Computed values

Crystal  Case  Method  Remark  Result
reaction NH2OH + SiH(OH)(GeH3)2 → SiH(OH)(GeH3)(ONH2) + GeH4 in aqueous solution  1 M undissociated species in pure water, implicit solvent only  ωB97M-V/C-PCM//B3LYP-D4  checked against only a few measurements  Gibbs free energy of reaction at 25 °C -87.3 kJ/mol
reaction Br2 + Zn(OH)(SH)(H2O)2 → SHBr + ZnBr(OH)(H2O)2 in aqueous solution  1 M undissociated species in pure water, implicit solvent only  ωB97M-V/SMD//B3LYP-D4  checked against only a few measurements  Gibbs free energy of reaction at 25 °C -99.7 kJ/mol; electronic energy of reaction -99.6 kJ/mol
the aqueous reaction CH3C(O)OOH + Si(OH)3(SiH(SiH3)2) → CH3COOH + Si(OH)3(OSiH(SiH3)2)  undissociated molecules at 1 mol/L in pure water, no explicit solvent  PBE0-D3(BJ)/SMD//B3LYP-D4  checked against only a few measurements  Gibbs free energy of reaction at 25 °C -495.8 kJ/mol
reaction H2O + Zr(OH)3(OSiF3) → SiF3(OH) + Zr(OH)4 in aqueous solution  1 M undissociated species in pure water, implicit solvent only  DLPNO-CCSD(T)/CBS//B3LYP-D4 plus ωB97M-V/SMD solvation  checked against only a few measurements  Gibbs free energy of reaction at 25 °C 27.8 kJ/mol
the aqueous reaction H2O2 + SiF(OH)3 → H2O + SiF(OH)2(OOH)  undissociated molecules at 1 mol/L in pure water, no explicit solvent  r²SCAN-D4/SMD//B3LYP-D4  checked against only a few measurements  Gibbs free energy of reaction at 25 °C 27.7 kJ/mol
reaction HOCl + GeH3(GeH3) → HCl + GeH2(OH)(GeH3) in aqueous solution  1 M undissociated species in pure water, implicit solvent only  ωB97M-V/SMD//B3LYP-D4  checked against only a few measurements  Gibbs free energy of reaction at 25 °C -268.6 kJ/mol; electronic energy of reaction -275.1 kJ/mol
the aqueous reaction HF + GeF(OH)(GeH3)2 → GeH4 + GeF2(OH)(GeH3)  undissociated molecules at 1 mol/L in pure water, no explicit solvent  LC-ωPBE-D3(BJ)/SMD//B3LYP-D4  checked against only a few measurements; the continuum hydrates HF too weakly  Gibbs free energy of reaction at 25 °C -47.8 kJ/mol
solution reaction H2O2 + Hf(OH)3(OHfF2(OH)) → HfF2(OH)(OOH) + Hf(OH)4 (solvent: water)  1 M undissociated species in pure water, implicit solvent only  LC-ωPBE-D3(BJ)/SMD//B3LYP-D4  checked against only a few measurements  Gibbs free energy of reaction at 25 °C 10.9 kJ/mol
reaction HOCl + Ge(GeH3)4 → HCl + Ge(GeH3)3(OGeH3) in aqueous solution  1 M undissociated species in pure water, implicit solvent only  PBE0-D3(BJ)/SMD//B3LYP-D4  checked against only a few measurements  Gibbs free energy of reaction at 25 °C -228.9 kJ/mol
reaction HF + Hf(OH)3(NH2) → NH3 + HfF(OH)3 in aqueous solution  1 M undissociated species in pure water, implicit solvent only  ωB97M-V/C-PCM//B3LYP-D4  checked against only a few measurements  Gibbs free energy of reaction at 25 °C -118.0 kJ/mol
reaction H2O + Ge(GeH3)2(OGeH3)2 → GeH4 + Ge(OH)(GeH3)(OGeH3)2 in aqueous solution  1 M undissociated species in pure water, implicit solvent only  ωB97M-V/SMD//B3LYP-D4  checked against only a few measurements  Gibbs free energy of reaction at 25 °C -26.1 kJ/mol; electronic energy of reaction -8.0 kJ/mol
H2O2(aq) + Sc(OH)2(NHScF2(H2O))(H2O)(aq) → ScF2(OOH)(H2O)(aq) + Sc(OH)2(NH2)(H2O)(aq)  1 M undissociated species in pure water, implicit solvent only  ωB97M-V/SMD//B3LYP-D4  checked against only a few measurements  Gibbs free energy of reaction at 25 °C -63.2 kJ/mol; electronic energy of reaction -56.8 kJ/mol
the aqueous reaction HF + In(OH)2(NHInCl2(H2O))(H2O) → In(OH)2(NH2)(H2O) + InFCl2(H2O)  undissociated molecules at 1 mol/L in pure water, no explicit solvent  DLPNO-CCSD(T)/CBS//B3LYP-D4 plus ωB97M-V/SMD solvation  checked against only a few measurements; the continuum hydrates HF too weakly  Gibbs free energy of reaction at 25 °C -23.0 kJ/mol
aqueous reaction S(O)2(OH)(OOH) + H15FOSi10 (SMILES O[Si]1(F)[SiH]2[SiH2][SiH]3[SiH2][SiH]([SiH2]2)[SiH2][SiH]1[SiH2]3) → H2SO4 + H15FO2Si10 (SMILES O[Si]1(F)O[SiH]2[SiH2][SiH]3[SiH2][SiH]([SiH2]2)[SiH2][SiH]1[SiH2]3)  1 M undissociated species in pure water, implicit solvent only  LC-ωPBE-D3(BJ)/SMD//B3LYP-D4  checked against only a few measurements  Gibbs free energy of reaction at 25 °C -531.5 kJ/mol
solution reaction HF + Ga(NH2)2(NH3)(NHGa(NH2)2(NH3)) → GaF(NH2)2(NH3) + Ga(NH2)3(NH3) (solvent: water)  1 M undissociated species in pure water, implicit solvent only  PBE0-D3(BJ)/SMD//B3LYP-D4  checked against only a few measurements; the continuum hydrates HF too weakly  Gibbs free energy of reaction at 25 °C -66.3 kJ/mol
reaction SiH2(CH3)2 + H2O2 → SiH(OH)(CH3)2 + H2O in aqueous solution  1 M undissociated species in pure water, implicit solvent only  r²SCAN-D4/SMD//B3LYP-D4  checked against only a few measurements  Gibbs free energy of reaction at 25 °C -426.8 kJ/mol
reaction HF + Si(OH)3(SiF3) → SiF4 + SiH(OH)3 in aqueous solution  1 M undissociated species in pure water, implicit solvent only  ωB97M-V/SMD//B3LYP-D4  checked against only a few measurements; the continuum hydrates HF too weakly  Gibbs free energy of reaction at 25 °C -147.0 kJ/mol; electronic energy of reaction -138.2 kJ/mol
the aqueous reaction CH3C(O)OOH + Si(OH)3(SiH2CH3) → CH3COOH + Si(OH)3(OSiH2CH3)  undissociated molecules at 1 mol/L in pure water, no explicit solvent  ωB97M-V/C-PCM//B3LYP-D4  checked against only a few measurements  Gibbs free energy of reaction at 25 °C -562.5 kJ/mol
the aqueous reaction H2O + Si(SiH3)3(NHSiH3) → SiH3(NH2) + Si(OH)(SiH3)3  undissociated molecules at 1 mol/L in pure water, no explicit solvent  ωB97M-V/C-PCM//B3LYP-D4  checked against only a few measurements  Gibbs free energy of reaction at 25 °C -31.4 kJ/mol
reaction SiF3(NHBH2) + H2O → BH2(NH2) + SiF3(OH) in aqueous solution  1 M undissociated species in pure water, implicit solvent only  ωB97M-V/SMD//B3LYP-D4  checked against only a few measurements  Gibbs free energy of reaction at 25 °C -55.1 kJ/mol; electronic energy of reaction -44.0 kJ/mol
reaction HF + Ge(OH)2(GeH3)(OGeH3) → GeH3(OH) + GeF(OH)2(GeH3) in aqueous solution  1 M undissociated species in pure water, implicit solvent only  ωB97M-V/C-PCM//B3LYP-D4  checked against only a few measurements  Gibbs free energy of reaction at 25 °C -30.1 kJ/mol
reaction NH2OH + GeH(GeH3)3 → Ge(GeH3)3(ONH2) + H2 in aqueous solution  1 M undissociated species in pure water, implicit solvent only  DLPNO-CCSD(T)/CBS//B3LYP-D4 plus ωB97M-V/SMD solvation  checked against only a few measurements  Gibbs free energy of reaction at 25 °C 15.3 kJ/mol
aqueous reaction HF + C6H8O3Si (SMILES O[Si](O)(O)c1ccccc1) → SiF(OH)3 + C6H6 (SMILES c1ccccc1)  1 M undissociated species in pure water, implicit solvent only  PBE0-D3(BJ)/SMD//B3LYP-D4  checked against only a few measurements; the continuum hydrates HF too weakly  Gibbs free energy of reaction at 25 °C -136.5 kJ/mol
solution-phase reaction H3PO4 + Ge(OH)2(OGeH3)2 → P(O)(OH)2(OGe(OH)2(OGeH3)) + GeH3(OH) (solvent: water)  1 M undissociated species in pure water, implicit solvent only  PBE0-D3(BJ)/SMD//B3LYP-D4  checked against only a few measurements  Gibbs free energy of reaction at 25 °C -2.8 kJ/mol